DFT results

* orthorhombic Sc5HfZn6 [Cmmm]: DFT-PBEsol volume 17.8 Å³/atom
* tetragonal BeCu2SnTe4 [I-4], silver replacing copper (site 1 of 2), 1/8 substitution: hybrid DFT (HSE06) calculated gap between filled and empty levels 0.901 eV
* orthogersdorffite (nickel sulfarsenide), (100) surface, 5.6 Å thick: DFT (r2SCAN) work function 5.09 eV
* rhombohedral Ti4WC4N [R-3m], neutral vacant carbon site (next to 3 Ti and 3 W), 40-atom supercell, referenced to the pure elements: DFT-PBEsol formation energy -0.06 eV
* hexagonal RbScTe2 [P63/mmc], neutral interstitial rubidium, 32-atom supercell, referenced to the pure elements: hybrid DFT (HSE06) (remark: doubtful: it includes the strain energy of another functional's geometry) formation energy 1.94 eV
* trigonal La3Y2LuO9 [P3m1], neutral antisite lutetium on the yttrium sublattice (site 1 of 2), 30-atom supercell, referenced to the pure elements: r2SCAN+D3(BJ) formation energy 0.18 eV
* tetragonal NiTeO [P4/nmm]: DFT (r2SCAN) density of states within about 0.4 eV of the Fermi level 0.653 states/eV per atom
* Sc2VNi9 [P4/mmm], Cr substituting for V, 1 in 4: hybrid DFT (HSE06) density of states within about 0.4 eV of the Fermi level 0.308 states/eV per atom
* orthorhombic ordered Hf1.5Zr0.5Ni2Au [Amm2]: DFT (r2SCAN) density of states within about 0.4 eV of the Fermi level 0.595 states/eV per atom, energy of mixing from Hf2Ni2Au and Zr2Ni2Au in the P4/mbm structure 1.258 meV/atom
* orthorhombic Ca4Bi6O13 [Amm2], neutral vacant oxygen site (site 1 of 5), cell size N_atoms = 46: DFT (r2SCAN) mean outward shift of the defect site's first shell of neighbours -0.318 Å, largest shift of a host atom 0.341 Å
* Y5AuSe4 [I4/m], (100) surface, 18.1 Å film: N12 (remark: doubtful: it includes the strain energy of another functional's geometry) surface energy 0.89 J/m2
* monoclinic Cd2ZnTe3 [Pm], neutral vacant zinc site (site 1 of 2), 24-atom supercell, referenced to the pure elements: MACE-MPA-0 (machine-learned potential) formation energy 1.48 eV
* SrLaFeSnO6 [Pc], neutral Fe vacancy, 40-atom cell: HISS (remark: not the ground state) calculated widest gap near the Fermi level 1.507 eV, calculated gap between filled and empty levels 1.507 eV, net spin moment of the cell 12 μB, largest spin moment on one atom 3.611 μB
* triclinic Li2Ga22Ge3 [P1], middle dopant pair: DFT-PBEsol (remark: doubtful: the cells may differ in a second way, such as a distortion that only some of them made, so their differences needn't come from the stated change) interaction energy of the pair (negative for attraction) -0.845 eV
* orthorhombic ordered Hf0.5Zr1.5MoGe2 [Amm2]: DFT (r2SCAN) density of states within about 0.4 eV of the Fermi level 0.335 states/eV per atom, energy of mixing from Hf2MoGe2 and Zr2MoGe2 in the P4/mbm structure 0.360 meV/atom
* Hf3GeCN [P-3m1]: optPBE-vdW density of states within about 0.4 eV of the Fermi level 0.318 states/eV per atom